Calculated properties

Calculations on one impact of a neutral 25 eV Kr atom on Cu(111) without adsorbates (incident perpendicular to a 0 K slab, targeted 0.1 Å from the uppermost Cu atom, undeflected path passing 0.10 Å from a top Cu atom and 1.36 Å from one 2.1 Å below the top, at the instant of peak force on the projectile) with r2SCAN (remark: not checked against measurements; one trajectory, not a mean) yield a potential energy V (zero for the slab at rest with the projectile far away) of 12.21 eV.
Calculations on one impact of a neutral 50 eV Ar atom on bare TiN(100) (incident at 55° from the normal, on a line that passes 1.89 Å from N at the top and 1.72 Å from Ti 0.2 Å below the top, slab at 0 K, at the moment of the greatest force on the projectile) with r²SCAN+rVV10 on r²SCAN geometries (remark: not checked against measurements; one trajectory, not a mean) yield a potential energy V (zero for the slab at rest with the projectile far away) of 15.22 eV.
Calculations on one impact of a neutral 25 eV Ar atom on (110) face of silicon with one hydrogen atom bonded to each outermost atom (incidence normal to the surface, impact site 0.1 Å from the uppermost Si atom, passing 0.91 Å from H sitting 1.2 Å above the top and 0.10 Å from Si sitting at the top, target at 0 K, taken at the strongest force on the projectile) with r2SCAN (remark: not checked against measurements; one trajectory, not a mean) yield a potential energy V (zero for the slab at rest with the projectile far away) of 12.69 eV.
Calculations on one impact of a neutral 25 eV Xe atom on a-SiO2 with F (reconstructed) (at the instant of maximum force on the projectile, normal incidence onto a 0 K slab, aimed 0.1 Å from the highest Si, flight line 0.89 Å from F (0.8 Å above the top) and 0.10 Å from Si (0.4 Å below the top)) with RPBE on r²SCAN geometries (remark: not checked against measurements; one trajectory, not a mean; a learned potential made the glass) yield a potential energy V (zero for the slab at rest with the projectile far away) of 11.06 eV.
With r²SCAN+rVV10 on r²SCAN geometries, we obtain for one impact of a neutral 25 eV H atom on restructured bare β-Si3N4(0001) surface (incident along the normal, aimed at a point 0.1 Å from the highest Si atom, on a line that passes 0.10 Å from Si 0.6 Å below the top and 1.66 Å from N at the top, slab at 0 K, at the moment of the greatest force on the projectile) (remark: not checked against measurements; the pseudopotentials make the closest collision's repulsion too low; one trajectory, not a mean) a potential energy V (zero for the slab at rest with the projectile far away) of 23.91 eV.